Calculated properties

crystal; space group; system; lab value; functional; remark; result
C1 Sc1 Te1 Y1; P63mc, #186; -; -; DFT-r2SCAN; -; "electronic DOS in a window of about ±0.2 eV centered on the Fermi energy 0.157 states/eV per atom; polycrystalline shear modulus in the Voigt-Reuss-Hill approximation 59.80 GPa; aggregate Young's modulus Y (VRH) 149.0 GPa; elastic stiffness c11 162.0 GPa; elastic stiffness c12 62.65 GPa; elastic stiffness c13 59.40 GPa"
C1 Ge2 Si1; R-3m, #166; -; -; DFT-HSE06; -; electronic DOS in a window of about ±0.2 eV centered on the Fermi energy 0.111 states/eV per atom
Al1 Co1 Pt1; C2/m, #12; -; -; TM; -; "electronic DOS in a window of about ±0.2 eV centered on the Fermi energy 0.535 states/eV per atom; degree of spin polarisation around EF -42.31 %; maximum site-projected spin moment 1.528 Bohr magnetons"
plutonium antimonide; P4/mmm, #123; -; PuSb (Fm-3m): ordered moment = 0.63 μB (for Pu); DFT-r2SCAN; doubtful: it relaxed to a cell whose proportions differ from the given one's by over 8%; "electronic DOS in a window of about ±0.2 eV centered on the Fermi energy 1.442 states/eV per atom; average band velocity magnitude at EF 2.228 10⁵ m/s; degree of spin polarisation around EF 66.18 %; maximum site-projected spin moment 5.386 Bohr magnetons; relative energy E_rel (reference: Pm-3m structure) -37.61 meV atom⁻¹"
Al1 Mn2 Pb1; P4/mmm, #123; -; -; optB86b-vdW; -; "electronic DOS in a window of about ±0.2 eV centered on the Fermi energy 0.609 states/eV per atom; average band velocity magnitude at EF 3.654 10⁵ m/s; degree of spin polarisation around EF -21.34 %"
Ga2SSe2; P-3m1; on the lattice of Sb2SSe2; -; DFT (LDA); -; electronic DOS in a window of about ±0.2 eV centered on the Fermi energy 0.390 states/eV per atom
ordered Nb2W2.5Mo0.5; P4/mmm, #123; -; -; DFT-HSE06; -; electronic DOS in a window of about ±0.2 eV centered on the Fermi energy 0.406 states/eV per atom
In2 Se1 Sn1; Pmn21, #31; -; -; AM05; -; electronic DOS in a window of about ±0.2 eV centered on the Fermi energy 0.116 states/eV per atom
VZrCN; R3m; -; -; rVV10; -; "electronic DOS in a window of about ±0.2 eV centered on the Fermi energy 0.464 states/eV per atom; average band velocity magnitude at EF 3.863 10⁵ m/s"
Na1 S8; Cm, #8; at 1.5 GPa; -; DFT-HSE06; -; electronic DOS in a window of about ±0.2 eV centered on the Fermi energy 0.155 states/eV per atom
Hf5Bi4; I4/m; +0.8% biaxial strain in the (001) plane; -; MS0; -; electronic DOS in a window of about ±0.2 eV centered on the Fermi energy 0.937 states/eV per atom
Co2 Cu4 Ni1; P1, #1; -; -; DFT-PBEsol; -; "electronic DOS in a window of about ±0.2 eV centered on the Fermi energy 0.905 states/eV per atom; degree of spin polarisation around EF -62.05 %; maximum site-projected spin moment 1.548 Bohr magnetons"